{"formula": "La₆GeP₂Te₃", "sg": "P1̄", "case": "neutral La vacancy (next to 2 Ge, 1 P and 3 Te), 36-atom cell", "xc": "DFT (LDA)", "remark": "doubtful: the average over energy may be far from the value at the Fermi level itself, and can even change the other way", "density of states within about 0.4 eV of the Fermi energy [states/eV per atom]": 0.357}
{"formula": "Sc₃ZrN₄", "sg": "Cmmm", "case": "N-site C (next to 4 Sc and 2 Zr), 1 in 16", "xc": "DFT (r2SCAN)", "density of states within about 0.4 eV of the Fermi energy [states/eV per atom]": 0.134}
{"formula": "RhCo8S8", "sg": "I4/mmm", "xc": "r²SCAN+rVV10", "density of states within about 0.4 eV of the Fermi energy [states/eV per atom]": 0.433}
{"formula": "Ca6NbO8", "sg": "Fm-3m", "xc": "DFT (PBEsol)", "density of states within about 0.4 eV of the Fermi energy [states/eV per atom]": 0.371}
{"formula": "rock-salt ScSe", "case": "Sc-site Co, 1 in 16", "xc": "r²SCAN+rVV10", "density of states within about 0.4 eV of the Fermi energy [states/eV per atom]": 0.532}
{"formula": "ordered W₀.₅Mo₀.₅C", "sg": "Imm2", "xc": "SOGGA", "density of states within about 0.4 eV of the Fermi energy [states/eV per atom]": 0.201}
{"formula": "Ti2CoCu3Al2", "sg": "Pm", "case": "neutral Ti-on-Al antisite (5-fold site), 32-atom cell", "xc": "r²SCAN+rVV10", "density of states within about 0.4 eV of the Fermi energy [states/eV per atom]": 0.668}
{"formula": "SrCa2Zn2Ga7", "sg": "R-3m", "xc": "DFT (r2SCAN)", "density of states within about 0.4 eV of the Fermi energy [states/eV per atom]": 0.315, "shear modulus (VRH average) [GPa]": 35.29, "Young's modulus E in the Hill approximation [GPa]": 88.18, "elastic stiffness constant C11 [GPa]": 100.7, "elastic stiffness constant C12 [GPa]": 31.34, "elastic stiffness constant C13 [GPa]": 38.68}
{"formula": "TaPt₂", "sg": "Pnma", "xc": "DFT (r2SCAN)", "density of states within about 0.4 eV of the Fermi energy [states/eV per atom]": 0.519}
{"formula": "IrGe₄", "sg": "P3₁21", "case": "Ir-site Sb, 1 in 6", "xc": "DFT (PBEsol)", "density of states within about 0.4 eV of the Fermi energy [states/eV per atom]": 0.308}
{"formula": "MoSi2-type Au2Al", "sg": "I4/mmm", "case": "Mo substituting for Al, 1 in 9", "xc": "DFT (PBEsol)", "density of states within about 0.4 eV of the Fermi energy [states/eV per atom]": 0.267, "spin polarization P close to the Fermi level [%]": 0.37, "largest local magnetic moment (spin contribution) [Bohr magnetons]": 0.754}
{"formula": "HfTa2N", "sg": "P4/nmm", "case": "Mo substituting for Hf, 1 in 8", "xc": "HISS", "density of states within about 0.4 eV of the Fermi energy [states/eV per atom]": 0.430}
{"formula": "Nb₂Pd", "sg": "P4/nmm", "case": "Pd-site Cu, 1 in 8", "xc": "DFT (r2SCAN)", "density of states within about 0.4 eV of the Fermi energy [states/eV per atom]": 0.796}
{"formula": "GaSiTe4", "sg": "I-4", "case": "Br substituting for Te, 1 in 20", "xc": "hybrid DFT (HSE06)", "density of states within about 0.4 eV of the Fermi energy [states/eV per atom]": 0.525}
{"formula": "Sr₂TaNb₄CO₈", "sg": "Imma", "case": "close pair", "xc": "hybrid DFT (HSE06)", "density of states within about 0.4 eV of the Fermi energy [states/eV per atom]": 0.158}
{"formula": "HfSnS₂", "sg": "R3̄m", "case": "neutral S vacancy, 36-atom cell", "xc": "AM05", "density of states within about 0.4 eV of the Fermi energy [states/eV per atom]": 0.463}